First-principles data

Q: What does DFT (r2SCAN) give for MgZnO2 in Pmmn (+1.5% biaxial strain in the (100) plane)?
A: The lattice constant a is 2.976 Å, the lattice constant b is 4.295 Å, the lattice constant c is 6.078 Å, the density is 5.202 g/cm³, the mean distance to the nearest neighbour is 2.113 Å and the shortest distance from O to its first shell of neighbours is 2.101 Å.

Task: estimate the DFT (r2SCAN) result for IrSn2 in Fm-3m.
Answer: lattice constant a 6.368 Å, density 11.05 g/cm³ and mean distance to the nearest neighbour 2.758 Å
Experiment gives it a = 6.34 Å (fluorite, 298 K).

Q: What does DFT (r2SCAN) give for Ca2NiAuIn4 in Amm2?
A: The lattice constant a is 7.681 Å, the lattice constant b is 4.418 Å, the lattice constant c is 10.63 Å, the density is 7.318 g/cm³ and the mean distance to the nearest neighbour is 2.785 Å.

Task: estimate the DFT-PBEsol result for Mg2LaZn2 in Fmmm.
Answer: lattice constant a 6.097 Å, lattice constant b 6.107 Å, lattice constant c 11.99 Å, density 4.735 g/cm³, mean distance to the nearest neighbour 2.762 Å and mean distance from Zn to its 5 nearest neighbours 2.722 Å

Task: estimate the DFT-PBEsol result for Sn2GeS3 in Cm.
Answer: lattice constant a 6.938 Å, lattice constant b 3.955 Å, lattice constant c 9.733 Å, density 5.052 g/cm³, mean distance to the nearest neighbour 2.674 Å and mean distance from S to its 6 nearest neighbours 2.818 Å

Q: What does hybrid DFT (HSE06) give for NiSnO3 in R-3?
A: The lattice constant a is 5.244 Å, the lattice constant c is 13.98 Å, the density is 6.743 g/cm³, the mean distance to the nearest neighbour is 2.032 Å, the shortest distance from Ni to its first shell of neighbours is 2.065 Å and the longest distance from Ni to its first shell of neighbours is 2.145 Å.

Task: estimate the DFT-PBEsol result for silver antimony sulfide (AgSbS2) in Pnma.
Answer: lattice constant a 6.175 Å, lattice constant b 3.852 Å, lattice constant c 15.25 Å, density 5.380 g/cm³ and mean distance to the nearest neighbour 2.474 Å
In the lab, AgSbS2 (miargyrite, C2/c) shows a density of 5.29 g/cm³ (calculated from X-ray cell).

Q: What does DFT-PBEsol give for Sn2GeSi7 in R3m?
A: The lattice constant a is 4.008 Å, the lattice constant c is 49.31 Å, the density is 3.679 g/cm³ and the mean distance to the nearest neighbour is 2.407 Å.

Task: estimate the DFT (r2SCAN) result for CaNi4O8 in R-3m (+1% equibiaxial strain in (0001)).
Answer: lattice constant a 5.714 Å, lattice constant c 16.58 Å, density 4.281 g/cm³, mean distance to the nearest neighbour 1.927 Å, shortest distance from Ca to its first shell of neighbours 2.366 Å and longest distance from Ca to its first shell of neighbours 2.366 Å

Q: What does DFT (r2SCAN) give for SrZrPd2 in P4/mmm?
A: The lattice constant a is 3.451 Å, the lattice constant c is 7.420 Å, the density is 7.359 g/cm³ and the mean distance to the nearest neighbour is 2.955 Å.

Q: What does DFT (r2SCAN) give for alpha-tellurium dioxide (-3% equibiaxial strain in (110))?
A: The lattice constant a is 4.778 Å, the lattice constant c is 7.472 Å, the density is 6.217 g/cm³, the mean distance to the nearest neighbour is 1.890 Å, the shortest distance from O to its first shell of neighbours is 1.889 Å and the longest distance from O to its first shell of neighbours is 2.129 Å.
In the lab, unstrained TeO2 (paratellurite, tetragonal, P41212) shows a = 4.81, c = 7.613 Å. In the lab, unstrained TeO2 (tetragonal 422, P41212) shows a density of 5990 kg/m³.

Q: What does DFT (r2SCAN) give for LaTi2TaO8 in I-4m2?
A: The lattice constant a is 7.046 Å, the lattice constant c is 6.349 Å, the density is 5.727 g/cm³ and the mean distance to the nearest neighbour is 1.883 Å.

Q: What does hybrid DFT (HSE06) give for K4Cu4SeS3 in Imm2 (+2.4% biaxial strain in the (010) plane)?
A: The lattice constant a is 4.150 Å, the lattice constant b is 18.86 Å, the lattice constant c is 7.197 Å, the density is 3.455 g/cm³, the mean distance to the nearest neighbour is 2.692 Å and the shortest distance from Cu to its first shell of neighbours is 2.307 Å.

Task: estimate the DFT (r2SCAN) result for Hf4InGa in C2/m.
Answer: lattice constant a 10.71 Å, lattice constant b 3.246 Å, lattice constant c 7.647 Å, density 12.01 g/cm³, mean distance to the nearest neighbour 2.943 Å and β of the conventional cell 110.8 °

Q: What does DFT (r2SCAN) give for MgZn3S2Se2 in R3m (uniaxial strain ∥ [0001]: +0.5%)?
A: The lattice constant a is 3.941 Å, the lattice constant c is 39.18 Å, the density is 4.183 g/cm³, the mean distance to the nearest neighbour is 2.404 Å, the shortest distance from S to its first shell of neighbours is 2.337 Å and the longest distance from S to its first shell of neighbours is 2.459 Å.

Task: estimate the DFT (r2SCAN) result for Ca2AlSi3 in Imm2.
Answer: lattice constant a 4.188 Å, lattice constant b 4.256 Å, lattice constant c 14.17 Å, density 2.516 g/cm³ and mean distance to the nearest neighbour 2.607 Å